First-principles data

formula	symmetry	system	theory	result
4H-ZnS	P6_3mc, #186	(10-10) biaxial strain, ε_∥ = +1.6%, ε_⊥ = 0	PBEsol	average nearest-neighbor distance 2.338 Å; minimum first-shell distance around Zn 2.337 Å; longest center-to-vertex distance in the Zn coordination polyhedron 2.351 Å
Nb1 S6 W1 Zr1	-	two-dimensional crystal, in the unit cell of NbWReS6	PBE	average nearest-neighbor distance 2.440 Å; thickness t measured between outermost atomic centres 3.292 Å; average distance from the Zr site to its 6 nearest neighbors 2.517 Å